Calculated properties

formula  space group  case  theory  mean density of states in a window of roughly ±0.4 eV centred on EF [states/eV per atom]
Ca2RhIr3Sn4  P-4m2, #115  V_{Ir}⁰ center (4-fold site), 30 atoms per supercell  DFT (LDA)  0.524